First-principles data

r2SCAN meta-GGA gives hexagonal Ni7Ti (No. 187) an electrons per atom (filled shells, Ti 3d) of 3.0, a band centre from the Fermi level (filled shells, Ti 3d) of -2.86 eV, an electrons per atom (filled shells, Ni 3d) of 8.8 and a band centre from the Fermi level (filled shells, Ni 3d) of -2.17 eV.
r²SCAN+rVV10 gives monoclinic AlPSe4 (No. 15) a mean Bader charge (Al) of 2.24 e, a mean Bader charge (P) of 0.51 e and a mean Bader charge (Se) of -0.69 e.